According to GW (G0W0 from LDA), fluorite O2Ti has a calculated E_gap of 2.3 eV. In experiments on O2Ti (phase not stated), the band gap is 3.2 eV.
According to PBEsol+U, Co2WMoO8 [P2] (-3.6% uniaxial strain along [100]) has a calculated E_gap of 0.0 eV.
According to HSE06@PBE, orthorhombic indium aluminum phosphide InAl5P6 [Pmm2] (at the lattice parameters of InAl5As6) has a calculated E_gap of 2.3 eV.
At the DFT-LDA level, cubic Cl6SbTl3 [Fm-3m] (pressure: 3 GPa) shows a calculated E_gap of 0.4 eV.
According to DFT (PBEsol), monoclinic GePd2Si [P21] (-1.2% isotropic strain within the (001) plane) has a calculated E_gap of 0.0 eV.
At the r2SCAN meta-GGA level, hexagonal manganese molybdenum nitride MnMoN2 [P-6m2] shows a calculated E_gap of 0.0 eV.
According to DFT (PBE), Ta2WTiO8 [Pm] (on the lattice of V2WTiO8) has a calculated E_gap of 0.0 eV.
At the DFT (PBE) level, trigonal Ge2InScTe5 [P3m1] (+1% isotropic strain within the (0001) plane) shows a calculated E_gap of 0.0 eV.